Calculated properties

## C on O's site with added H near the interface of amorphous SiO2 on amorphous InGaZnO4 (model 2), 3.4 Å into the amorphous InGaZnO4 from interface 2
r²SCAN results
remark: one site in one model; one charge is only metastable; the glass itself may hold the carrier; the passivant doesn't stay bonded at the defect; includes a wider rearrangement of the stack; an unsure charge correction; its depth differs with its charge; the same calculation in HSE06 missed its lab check
transition level above valence band of amorphous InGaZnO4 (+7/+5): 1.75 eV
transition level above valence band of amorphous InGaZnO4 (+5/+3): 1.86 eV

## substitutional Cu on an Ga site with added H near the amorphous Al2O3/amorphous InGaZnO4 interface, d_int = 1.9 Å (in a-InGaZnO4, from interface #1)
HISS results
remark: one site in one model; a metastable level in HSE06; includes a wider rearrangement of the stack; involves a charge at which the stack's own anions bond to each other; its depth differs with its charge; not checked against measurements
transition level above valence band of amorphous InGaZnO4 (+3/+2): 1.33 eV